First-principles data

With rev-vdW-DF2, we obtain for solid In2(C4H7O3)2(Me)4 (C4H7O3 has SMILES COC(=O)C(C)[O-]) (molecular crystal, space group P1, 1 formula unit per primitive cell) an average In–O bond length of 2.329 Å, an average In–C bond length of 2.167 Å, a shortest non-bonded C...H distance between molecules of 2.78 Å, a shortest non-bonded O...H distance between molecules of 2.59 Å, a nearest H–H distance between neighbouring molecules of 2.32 Å and a shortest non-bonded In...C distance between molecules of 3.89 Å.